DFT results

GaIn₃Se₄ [No. 65]
functional: PET-MAD-S 1.6 (machine-learned potential)
lowest zone-centre optic mode frequency (negative when imaginary): -55.86 cm^-1

GaCo₃N [No. 221]
functional: AM05
theoretical band gap Eg: 0.00 eV